| Compound | System | Method | Remark | Result |
|---|---|---|---|---|
| bare (111)-oriented rhodium surface | ordered monolayer of the carboxylic acid C7HF5O2 (R-COOH → RCOO* + ½ H2, R = pentafluorophenyl), 3.22 molecules/nm², 2 per cell | optB88-vdW on rev-vdW-DF2 geometries | not checked against measurements | reaction energy per molecule relative to the uncoated surface and gas-phase molecules (negative = favorable) -1.55 eV |
| clean rutile SnO2(110) slab | ordered monolayer of the carboxylic acid C13H10O2 (R-COOH → RCOO* + H*, R = biphenyl-4-yl, H* on a surface anion), 4.66 molecules/nm², 2 per cell | r2SCAN+rVV10 on rev-vdW-DF2 geometries | not checked against measurements; sensitive to the slab's thickness; not every molecule is bonded to the surface; protons moved, so the layer isn't quite the equation's product | reaction energy per molecule relative to the uncoated surface and gas-phase molecules (negative = favorable) -2.77 eV |
| pristine (001) facet of monoclinic-phase WO3 | ordered monolayer of the phosphonic acid C6H6F9O3P (R-PO(OH)2 → RPO3H* + H*, R = 1H,1H,2H,2H-perfluorohexyl, H* on a surface anion), 3.69 molecules/nm², 2 per cell | rev-vdW-DF2 | not checked against measurements; protons moved, so the layer isn't quite the equation's product | reaction energy per molecule relative to the uncoated surface and gas-phase molecules (negative = favorable) -2.40 eV; SAM formation energy per area vs the unfunctionalized surface and gas-phase precursor (favorable when negative) -8.8 eV/nm² |
| bare Ru(0001) | ordered monolayer of the carboxylic acid C12H25NO2 (R-COOH → RCOO* + ½ H2, R = 11-aminoundecyl), 5.29 molecules per nm², 1 per cell | optB88-vdW on rev-vdW-DF2 geometries | not checked against measurements | reaction energy per molecule relative to the uncoated surface and gas-phase molecules (negative = favorable) -2.69 eV |
| bare Cu(100) | ordered monolayer of the carboxylic acid C7HF5O2 (R-COOH → RCOO* + ½ H2, R = pentafluorophenyl), 2.63 molecules per nm², 1 per cell | rev-vdW-DF2 | not checked against measurements | reaction energy per molecule relative to the uncoated surface and gas-phase molecules (negative = favorable) -1.34 eV; SAM formation energy per area vs the unfunctionalized surface and gas-phase precursor (favorable when negative) -3.5 eV/nm²; work function of the unfunctionalized surface 4.81 eV |
| bare (111)-oriented iridium surface | ordered monolayer of the phosphonic acid C10H6F17O3P (R-PO(OH)2 → RPO3H* + ½ H2, R = 1H,1H,2H,2H-perfluorodecyl), 3.14 molecules/nm², 2 per cell | BEEF-vdW on rev-vdW-DF2 geometries | not checked against measurements; a thicker slab probably binds a little more strongly | reaction energy per molecule relative to the uncoated surface and gas-phase molecules (negative = favorable) -1.48 eV |
| bare (111)-oriented nickel surface | ordered monolayer of the thiol C12H10S (R-SH → RS* + ½ H2, R = biphenyl-4-yl), 3.85 molecules/nm², 2 per cell | BEEF-vdW on rev-vdW-DF2 geometries | not checked against measurements | reaction energy per molecule relative to the uncoated surface and gas-phase molecules (negative = favorable) -1.67 eV; work function of the unfunctionalized surface 5.27 eV |
| bare RuAl(110) | ordered monolayer of the thiol C7H8S (R-SH → RS* + ½ H2, R = benzyl), 3.99 molecules per nm², 2 per cell | BEEF-vdW on rev-vdW-DF2 geometries | not checked against measurements; r2SCAN+rVV10's magnetism here may be an artefact | reaction energy per molecule relative to the uncoated surface and gas-phase molecules (negative = favorable) -2.08 eV; work function of the unfunctionalized surface 4.91 eV |
| pristine (001) facet of monoclinic-phase ZrO2 | ordered monolayer of the phosphonic acid C12H27O3P (R-PO(OH)2 → RPO3H* + H*, R = dodecyl, H* on a surface anion), 3.73 molecules/nm², 1 per cell | rev-vdW-DF2 | not checked against measurements; the surface may rebuild to a lower form; includes a rearrangement of the surface | reaction energy per molecule relative to the uncoated surface and gas-phase molecules (negative = favorable) -4.14 eV; SAM formation energy per area vs the unfunctionalized surface and gas-phase precursor (favorable when negative) -15.4 eV/nm² |
| bare (111)-oriented aluminum surface | ordered monolayer of the thiol C2H6S (R-SH → RS* + ½ H2, R = ethyl), 4.15 molecules/nm², 2 per cell | BEEF-vdW on rev-vdW-DF2 geometries | not checked against measurements; a thicker slab binds a little more weakly | reaction energy per molecule relative to the uncoated surface and gas-phase molecules (negative = favorable) -1.07 eV |
| bare Pt(111) | ordered monolayer of the amine C18H39N (R-NH2 → RNH2*, R = octadecyl), 4.28 molecules per nm², 2 per cell | r2SCAN+rVV10 on rev-vdW-DF2 geometries | not checked against measurements | reaction energy per molecule relative to the uncoated surface and gas-phase molecules (negative = favorable) -2.62 eV; work function of the unfunctionalized surface 5.84 eV |
| clean rutile GeO2(110) slab | ordered monolayer of the phosphonic acid C6H7O3P (R-PO(OH)2 → RPO3H* + H*, R = phenyl, H* on a surface anion), 3.74 molecules/nm², 2 per cell | optB88-vdW on rev-vdW-DF2 geometries | not checked against measurements; sensitive to the slab's thickness; a proton has passed between the heads, so the equation gives their average form | reaction energy per molecule relative to the uncoated surface and gas-phase molecules (negative = favorable) -3.09 eV |
| bare W(110) | ordered monolayer of the phosphonic acid C11H26NO3P (R-PO(OH)2 → RPO3H* + ½ H2, R = 11-aminoundecyl), 3.54 molecules per nm², 1 per cell | optB88-vdW on rev-vdW-DF2 geometries | not checked against measurements | reaction energy per molecule relative to the uncoated surface and gas-phase molecules (negative = favorable) -4.11 eV |
| bare (111)-oriented gold surface | ordered monolayer of the amine C8H19N (R-NH2 → RNH2*, R = octyl), 4.58 molecules/nm², 1 per cell | BEEF-vdW on rev-vdW-DF2 geometries | not checked against measurements; without the herringbone reconstruction | reaction energy per molecule relative to the uncoated surface and gas-phase molecules (negative = favorable) -0.71 eV; work function of the unfunctionalized surface 5.34 eV |
| bare (110)-oriented tantalum surface | ordered monolayer of the phosphonic acid C18H39O3P (R-PO(OH)2 → RPO3* + H2, R = octadecyl), 4.35 molecules/nm², 1 per cell | rev-vdW-DF2 | not checked against measurements | reaction energy per molecule relative to the uncoated surface and gas-phase molecules (negative = favorable) -5.22 eV; SAM formation energy per area vs the unfunctionalized surface and gas-phase precursor (favorable when negative) -22.7 eV/nm²; work function of the unfunctionalized surface 5.04 eV |
| hydroxyl-terminated α-Al2O3(0001) (bridging OH, 15.3 nm⁻²) | ordered monolayer of the aminosilane C15H35NOSi (O-H* + R-SiMe2(NMe2) → O-SiMe2R* + HNMe2, R = 11-hydroxyundecyl), 2.04 molecules/nm², 2 per cell | BEEF-vdW on rev-vdW-DF2 geometries | not checked against measurements | reaction energy per molecule relative to the uncoated surface and gas-phase molecules (negative = favorable) -0.78 eV |